Calculated properties

Calculations on BH$_{2}$* on Cl-precovered Ru(0001), 5.9 Cl nm⁻² (1.02 nm² cell) with rev-vdW-DF2 yield a Bader charge on the adsorbate (net) of -0.09 e, a ΔΦ$_{ads}$ of 0.08 eV and a maximum harmonic vibrational wavenumber of the adsorbate of 2531 cm^-1. With rev-vdW-DF2, we obtain for Ta(CH3OH)(CH3O)(NH2) adsorbed on N-terminated ε-TaN(10-11) a Bader charge on the adsorbate (net) of 0.77 e, an adsorption-induced work function change at a coverage of one adsorbate per 1.12 nm² of -1.08 eV and a maximum harmonic vibrational wavenumber of the adsorbate of 3428 cm^-1. Calculations on SiH$_{4}$ on AlN(10$\bar{1}$0) (F on every top Al, H on every top N, one each) (coverage 1.08 per nm², intact) with r2SCAN+rVV10 yield a Bader charge on the adsorbate (net, positive for electron loss) of 0.03 e and a vacuum level shift upon adsorption of -0.22 eV. Calculations on adsorbed Mo(C$_{2}$H$_{5}$)F$_{3}$ on Mo(110) with rev-vdW-DF2 yield a Bader charge on the adsorbate (net) of -1.31 e, an adsorption-induced work function change at a coverage of one adsorbate per 1.12 nm² of -0.33 eV and a maximum harmonic vibrational wavenumber of the adsorbate of 2985 cm^-1.